Computed values

Ag7In [Fmmm] by MACE-MPA-0 (machine-learned potential) => bulk modulus K 75 GPa
Ta3TiO8 [I-42m] by HISS => magnetic moment per atom 0.25 μB/atom
Ni2FeTa [P4/mmm] by AM05 => ΔH_f -0.27 eV/atom
C7H5N3S6 [P-1] by DFT (LDA) => calculated band-gap energy 0.46 eV
CsSbTe2 [R3m] by DFT-HSE06 => unit-cell edge length a 4.511 Å, c lattice constant 26.80 Å, volumetric mass density 5.377 g/cm3, mean distance to the closest neighbouring atom 3.272 Å, minimum first-shell distance around Te 3.092 Å, maximum first-shell Te–neighbour separation r_max 3.095 Å
Mn2GaLiO6 [R3], spins alternating (0001) planes by LMBJ => magnetic moment per atom 0.00 μB/atom
ordered In0.5Al0.5WO4 [P-3m1] by EV93 => median optical transition energy E_med 7.500 eV
AlB4P5 [R3m] by DFT-PBEsol => DOS near E_F (about ±0.2 eV) 0.126 states/eV per atom
ordered In0.5Al0.5Sb [R3m] by DFT-PBEsol => softest optical mode frequency at q = 0 (negative if unstable) 38.14 cm⁻¹
ordered CdGe0.5Si0.5P2 [I-4] by SevenNet-l3i5 (machine-learned potential) => bulk modulus K 65 GPa
C7H9NO2S [P1], +1.5% biaxial strain in the (100) plane by HSE06+D3(BJ) => calculated smallest direct gap 5.152 eV
Ni7ZnAg2Ca2 [Pm] by MACE-MPA-0 (machine-learned potential) => mean atomic volume 14.6 Å³/atom
Ag4TeSe2 [P1] by DFT-HSE06 (remark: doubtful) => calculated band-gap energy 0.67 eV
Nb5Si3 [I4/mcm], -3.6% biaxial strain in the (110) plane by DFT-r2SCAN => calculated band-gap energy 0.00 eV; vs experiment: unstrained Nb5Si3 (I4/mcm): band gap 0 eV (metallic, no gap)
SnAg2Mg [P4/mmm] by rMGGAC => calculated band-gap energy 0.00 eV
W3V [Immm] by SevenNet-l3i5 (machine-learned potential) => softest optical mode frequency at q = 0 (negative if unstable) 111.8 cm⁻¹